CsF5Pb2 in I4/mmm, no. 139, +1.6% uniaxial deformation along [100], cell otherwise fixed by DFT-PBEsol (remark: without LO-TO splitting) → ω_max(Γ) 324 cm⁻¹
As3Ga2In2Sb in P3m1, no. 156 by GAM (remark: without LO-TO splitting) → ω_max(Γ) 229 cm⁻¹